A Zn atom (bonded to 4 O at 1.92 to 2.00 Å) in non-crystalline In–Ga–Zn oxide with [In]:[Ga]:[Zn] = 2:1:1 (pristine structure from quench run 1) was studied in HSE06 on r²SCAN geometries (remark: such values missed their lab check; a learned potential made the glass), where its ⁶⁷Zn quadrupole coupling constant (C_Q) equals -14.0 MHz. Within ωB97M-V/C-PCM//B3LYP-D4, the aqueous reaction in which water, with the aid of HF, breaks the Si-Cl bond on post-halogen-etch silicon (modeled as the cluster Si(SiH$_3$)$_3$-Cl) (extra explicit waters: 3, etchant: 1 M, mechanism: associative) (remark: this method missed its lab check; the vibrations don't confirm a saddle) is found to have a ΔG‡(25 °C, largest rise from reactants or any earlier minimum) of 40.1 kJ mol⁻¹ and a log10 of the Eyring rate constant per bond (s⁻¹) at 25 °C and 1 M etchant of 5.8. The band of the antisymmetric C-H stretch of CH2 bonded to C and N (the lower in wavenumber of 2 such; one mode per cell) at the reacting site after the step O-H* + Hf(NEtMe)4 → O-Hf(NEtMe)3* + HNEtMe on α-cristobalite SiO$_2$(101) with a single-silanol density of 4.9 nm⁻² (1.6 nm² supercell) was studied in rev-vdW-DF2 (remark: such values missed their lab check in r2SCAN+rVV10; the product may have lower forms), where its wave number (harmonic) equals 2861 cm-1. the splitting of a free AsBr$_2$ molecule into neutral AsBr and Br fragments was studied in ωB97M-V//ωB97X-D3(BJ) (remark: not checked against measurements), where its BDE at 0 K equals 2.52 eV. Within PBEsol + Landauer transport, interstitial O at the asymmetric 33.6° grain boundary (-2 -13 5)/(-3 -3 2) (Σ33) in bcc Mo (site ranked 57 of 90 from the most stable by a learned potential, 0.72 solute atoms per nm²) (remark: the same calculation in r2SCAN missed its lab check on pure metals' clean boundaries) is found to have an impurity-induced excess boundary resistance (resistance × area) of 0.058 fΩ m², a resistance–area product (RA) of 0.871 fΩ m², an average reflection probability R for electrons incident from the ($\bar{2}$ $\bar{1}$3 5) grain of 52.6 %, an average reflection probability R for electrons incident from the ($\bar{3}$ $\bar{3}$ 2) grain of 51.8 % and a G/A (Landauer) of 0.5994 ×10¹⁵ S/m². Within DFT-r2SCAN, an In atom (bonded to 6 O; 3.87 Å from the defect) at an O vacancy (charge +2; the missing O was bonded to 1 In and 2 Ga; nearest metals Ga at 2.1 Å, In at 2.4 Å, Ga at 2.5 Å, Ga at 3.2 Å and Ga at 3.4 Å) in non-crystalline In–Ga–Zn oxide with [In]:[Ga]:[Zn] = 1:2:1 (remark: not checked against measurements; a learned potential made the glass; without the cell's charged background, about 0.2 eV higher per unit of positive charge; with the core hole its sign may differ) is found to have a ΔE$_B$(In 1s, initial state) with respect to the pristine-film In average of 0.43 eV and an initial-state contribution to the In 1s binding energy shift, referenced to the same atom with no defect present of 0.23 eV. One O atom captured by the Ti monovacancy in cubic NTi in Fm$\bar{3}$m, #225 was studied in PBEsol on rescaled r²SCAN geometries (remark: not checked against measurements), where its log10 of the vacancy concentration per host atom required to trap 50% of the O at 100 °C equals -13.2, its log10 of the vacancy concentration per host atom required to trap 50% of the O at 400 °C equals -7.8 and its log10 of the vacancy concentration per host atom required to trap 50% of the O at 800 °C equals -5.3. the gas-phase dissociative electron attachment e⁻ + GeCl2(OtBu) → GeCl(OtBu)⁻ + Cl was studied in B2GP-PLYP-D3(BJ)//ωB97X-D3(BJ) (remark: not checked against measurements), where its thermochemical threshold at 0 K equals 1.10 eV. a dangling bond on an N atom bonded to two Si, near Si$_3$N$_4$/polar-Al$_{0.25}$Ga$_{0.75}$N interfaces (1.8 Å into the amorphous Si3N4 from interface 2, the N face, (000-1), of Al0.25Ga0.75N against Si3N4, total charge 0, reaction: among the atoms of N• + H2, a step that breaks N-H and N-H and forms N-Si, N-H and Si-H) was studied in RPBE (remark: one path at one site in one model; the products have a lower arrangement; not checked against measurements), where its final-state energy relative to the isolated neutral dangling bond and gas-phase H$_2$ equals 0.17 eV. Within DFT (LDA), P42/nmc Hf$_{0.5}$Zr$_{0.5}$O$_2$ containing 12.5 cation% Gd, 6.25 cation% Ce and compensating vacancies on 3.12% of O sites (σ = 0, single SQS configuration, Hf$_{13}$Zr$_{13}$Gd$_4$Ce$_2$O$_{62}$) (remark: not checked against measurements; the tetragonal cell is distorted, and is tetragonal only on average; nearer to cubic than to tetragonal) is found to have a mean electronic dielectric constant of 5.42. Within DFT-HSE06, interstitial H in amorphous In-Ga oxide (In:Ga = 1:2) (180-atom sample no. 4, Fermi level at the conduction band minimum, against ½H2) (remark: a learned potential made the glass; the activation energy is too high, to judge by measurements) is found to have an E$_f$ + E$_m$ (lowest formation energy, long-range migration barrier), q = +1 of 0.52 eV. Within CCSD(T)//ωB97X-D3(BJ), the gas-phase dissociative electron attachment e⁻ + SnH(OH)3 → SnH(OH)2 + OH⁻ (remark: not checked against measurements) is found to have a thermochemical threshold at 0 K of 2.23 eV. halite-type Ga$_{0.75}$Sc$_{0.25}$N with gadolinium replacing 16.7% of the host cations (σ = 0, single SQS configuration, Ga$_{28}$Sc$_{12}$Gd$_8$N$_{48}$) was studied in DFT (LDA) (remark: the same calculation in r2SCAN+rVV10 missed its lab check), where its relative energy with respect to the wurtzite phase equals 272.1 meV per formula unit. a cluster of 6 Sn atoms on graphene (lowest-energy structure found, unreacted with the surface) was studied in DFT-PBEsol (remark: the same calculation in r2SCAN+rVV10 missed its lab check; the program warned about an electronic state), where its average binding energy per atom of the supported cluster, free-atom reference (positive = bound) equals 2.93 eV. Within ωB97M-V/C-PCM//B3LYP-D4, the aqueous oxidation of the Ge-Si bond of GeH2(SiH3)-SiH3 (a cluster model of SiGe) by H2O2 with F⁻ (3 further explicit waters, etchant at 1 mol/L, its parts already together, multistep oxidation) (remark: this method missed its lab check) is found to have a Gibbs energy of the fourth transition state relative to the separated reactants (Ge-O forms, O-O breaks and H transfer, 25 °C) of 92.0 kJ/mol and a ΔG(separated reactants → product complex) at 25 °C of -382.8 kJ mol⁻¹. Within PBEsol on HSE06 geometries, Sn on Si's site next to interstitial Si in diamond cubic Si in Fd-3m (charge +1, spin 1/2, about Cs symmetry, nucleus: Si with 4 Si at 2.38 to 2.39 Å, 2.77 Å from the atom with the most spin) (remark: this charge is never the stable one; the isotropic part lacks core polarization) is found to have an isotropic hyperfine constant a(²⁹Si) of -102 MHz and a ²⁹Si anisotropic hyperfine parameter b (with A∥ = a + 2b) of 0.06 MHz. Within ωB97X-D3(BJ), the gas-phase reaction MoF6 + Si(NH2)4 → Mo(NH2)F5 + SiF(NH2)3 (second reactant: a molecular model of an amino group; surface modeled: silicon nitride) is found to have a length of the newly formed Mo–N bond in the first product of 1.91 Å, a MBO of the newly formed Mo–N bond in product 1 of 1.37, a first product's Hirshfeld charge on molybdenum of 1.07 e, a Si-F bond length in the second product (bond formed by the reaction) of 1.61 Å, a BO_Mayer(Si–F) of the new bond in product 2 of 1.09 and a Hirshfeld charge of the silicon atom in the second product of 0.50 e. the gas-phase dissociative electron attachment e⁻ + Si(OMe)2 → Si(OMe) + OCH3⁻ was studied in r²SCAN-D4//ωB97X-D3(BJ) (remark: not checked against measurements), where its thermochemical threshold at 0 K equals 3.14 eV. A Zn atom (bonded to 5 O at 1.97 to 2.19 Å) in amorphous In-Ga-Zn oxide (In:Ga:Zn = 2:2:1) (defect-free, quenched sample 6) was studied in r²SCAN with semicore states (remark: such values missed their lab check; a learned potential made the glass), where its ⁶⁷Zn quadrupole coupling constant (C_Q) equals -10.3 MHz. the Σ49 (9-14)[11-2] symmetric tilt grain boundary in bcc Nb was studied in DFT-r2SCAN (remark: not checked against measurements; a lower structure may exist; may depend on the cell's size), where its work of separation W$_{sep}$ to relaxed, clean crystal surfaces equals 3.57 J/m2. Within scalar-relativistic Hartree-Fock, an isolated pair of neutral N and Ar atoms (lowest electronic state found, relative to the separate atoms) (remark: not checked against measurements) is found to have an interaction potential at an internuclear distance of 0.1 Å of 9435.1 eV, an interaction potential at an internuclear distance of 0.125 Å of 6637.8 eV, an interaction potential at an internuclear distance of 0.15 Å of 4916.7 eV, an interaction potential at an internuclear distance of 0.2 Å of 2947.6 eV, an interaction potential at an internuclear distance of 0.25 Å of 1877.5 eV and an interaction potential at an internuclear distance of 0.3 Å of 1248.1 eV. Within r²SCAN+rVV10, a top Al atom (originally bonded to 3 N and 3 F) carrying 2 Cl (the surface has 2 F fewer) on AlN(0001), with three F for every four top Al atoms (surface unit cell of 1.33 nm²) (remark: the polar slab has an unscreened field) is found to have an atoms-in-molecules (AIM) Bader charge of Al of 2.49 e, a summed ligand Bader charge of -1.66 e, an outward shift of the Al atom of -0.19 Å, a minimum Al-surface bond length of 1.86 Å and a number of unbroken bonds between the Al atom and the surface of 3. Within r²SCAN+rVV10, wz-AlN:Zn,Mo with 12.5% Zn and 4.17% Mo as percentages of all cation sites (stress-free, single Al$_{40}$Zn$_6$Mo$_2$N$_{48}$ special quasirandom structure, collective polarization reversal through the hexagonal-BN-like intermediate) is found to have an average volume per cation in the transition-state structure of 20.15 Å^3 and a c/a ratio at the saddle point of 1.285. Within optB88-vdW//rev-vdW-DF2, the bond scission of adsorbed C$_2$H$_5$ that gives CH$_3$CH* and H* on nickel (111) (remark: not checked against measurements) is found to have a Δ$_r$E for separately adsorbed species of -0.22 eV.